r2SCAN meta-GGA predicts that an AsRu$_{5}$Ta$_{2}$(100) slab (space group Pbam, #55) (slab thickness = 8.1 Å) has a density of states N(E) averaged over approximately E$_{F}$ ± 0.2 eV of 0.753 states/eV per atom.
HSE06 hybrid DFT predicts that B$_{2}$Ni$_{3}$Pd (space group Fmm2, #42) has a density of states N(E) averaged over approximately E$_{F}$ ± 0.2 eV of 0.374 states/eV per atom.
DFT-LDA predicts that CdPd$_{3}$ (space group Pm$\bar{3}$m, #221) has a density of states N(E) averaged over approximately E$_{F}$ ± 0.4 eV of 0.891 states/eV per atom.
r2SCAN meta-GGA predicts that ordered SnTe$_{0.5}$Se$_{0.5}$ (space group P4/mmm, #123) has a mean atomic volume of 29.8 A^3/atom.
r²SCAN+SOC gives a neutral Rh-on-Au antisite (Rh$_{\mathrm{Au}}$) (5-fold site) in Au$_{3}$La$_{2}$RhZn$_{4}$ (space group P$\bar{4}$m2, #115) (30-site supercell, all Δμ = 0 relative to the elemental phases) a formation energy of 0.18 eV.
r2SCAN meta-GGA gives the (111) surface of Pd (space group Fm-3m) (4.5 Å film) an avg. NN distance r$_{NN}$ of 2.768 angstrom, a separation of the film's two opposite outermost atomic planes of 2.268 angstrom and a smallest interatomic separation of 2.768 angstrom.
optB88-vdW gives a neutral Mo vacancy defect (Vac$_{\mathrm{Mo}}$) (site 1 of 2) in BaMo$_{6}$Te$_{6}$ (space group P$\bar{6}$, #174) (26-site supercell, all Δμ = 0 relative to the elemental phases) (remark: doubtful: it includes the strain energy of another functional's geometry) a formation energy of 1.95 eV.
GGA-PBEsol gives an Au$_{2}$La$_{3}$Mg$_{3}$Pd(10$\bar{1}$0) slab (space group P$\bar{6}$2m, #189) (slab thickness = 6.7 Å) a vacuum work function of 2.88 eV.
r²SCAN+rVV10 predicts that Ge$_{2}$Ni$_{2}$Zr (space group P4/nmm, #129) has a mean atomic volume of 14.5 A^3/atom.
DFT-LDA predicts that a neutral Sb vacancy defect (Vac$_{\mathrm{Sb}}$) (site 2 of 4) in ordered In$_{0.8}$Ga$_{0.2}$As$_{0.2}$Sb$_{0.8}$ (space group R3m, #160) (simulation box of 30 atoms) has a density of states N(E) averaged over approximately E$_{F}$ ± 0.4 eV of 0.148 states/eV per atom.
r²SCAN+D3(BJ) gives an As-for-S substitution (As$_{\mathrm{S}}$) (site 3 of 8) in NbS$_{4}$W (space group R3m, #160) (1 in every 24 substituted) a density of states N(E) averaged over approximately E$_{F}$ ± 0.4 eV of 0.375 states/eV per atom.
DFT-LDA gives ordered PdGeSe$_{0.75}$S$_{0.25}$ (space group P1, #1) (remark: doubtful: it includes the strain energy of another functional's geometry) a formation energy from the elements of -0.49 eV/atom.